DFT results

Task: estimate the HSE06 result for a N vacancy complexed with a B-on-N antisite defect (V(N)–B(N)) in h-boron nitride [P6₃/mmc] (at the measured lattice, charge 0, spin 1/2, about Cs symmetry, nucleus: B with 2 N at 1.43 to 1.46 Å, 3.56 Å from the atom with the most spin) (remark: in a test radical the isotropic part was over 25% off the all-electron value).
Answer: A(¹¹B) principal value (smallest in magnitude) -5.09 MHz, intermediate-magnitude principal value of the ¹¹B hyperfine tensor -7.89 MHz, largest-magnitude principal value of the ¹¹B hyperfine tensor -9.19 MHz and core contribution to A_iso(¹¹B) -1.16 MHz